Calculated properties

At the HSE06 hybrid DFT level, Cu substituting for Zn (12-fold site) in Ti3Zn3N (Fd-3m) (1 in 12) shows a DOS within ~0.4 eV of EF of 0.509 states/eV per atom. According to optB88-vdW, vanadium substituting for Ti in Sn3SrTi (P63/mmc) (substituted fraction x = 1/6) has a DOS within ~0.4 eV of EF of 0.593 states/eV per atom. At the DFT-LDA level, Co substituting for Ni (site 4 of 4) in MoNi4Si9Ti (Cm) (substituted fraction x = 1/12) shows a DOS within ~0.4 eV of EF of 0.422 states/eV per atom. According to rVV10, Sn substituting for V in VTe2 (P-3m1) (1 in 9) has a DOS within ~0.4 eV of EF of 0.788 states/eV per atom, a degree of spin polarisation around EF of 49.45 %, a total spin magnetic moment of the cell of 10.65 μB and a largest on-site spin moment of 1.484 μB. At the HSE03 level, Ga substituting for Pt (site 3 of 5) in Cu5Pt7 (C2) (substituted fraction x = 1/21) shows a DOS within ~0.4 eV of EF of 0.580 states/eV per atom. At the OFR2 level, a neutral Ca-on-Ga antisite in BaCaPt2Ga2 (P-3m1) (24-atom cell) shows a DOS within ~0.4 eV of EF of 0.586 states/eV per atom. According to DFT (PBEsol), CrPt2Al (P4/mmm) has a DOS within ~0.4 eV of EF of 0.593 states/eV per atom, a degree of spin polarisation around EF of 41.12 % and a largest on-site spin moment of 3.112 μB. At the BEEF-vdW level, Hf7TiC8 (C2/m) shows a DOS within ~0.4 eV of EF of 0.146 states/eV per atom. At the DFT-LDA level, ordered Mg3Si0.5Ge1.5 (Amm2) shows a DOS within ~0.4 eV of EF of 0.288 states/eV per atom. At the WC level, NiSe8Zn5 (F-43m) shows a DOS within ~0.4 eV of EF of 0.720 states/eV per atom. At the r2SCAN meta-GGA level, CoGe2NiZr2 (Pmc21) shows a DOS within ~0.4 eV of EF of 0.629 states/eV per atom. At the DFT (PBEsol) level, a neutral Rh self-interstitial in La4Rh3 (I-43d) (periodic cell with 28 atoms) (remark: doubtful: the average over energy may be far from the value at the Fermi level itself, and can even change the other way) shows a DOS within ~0.4 eV of EF of 0.592 states/eV per atom.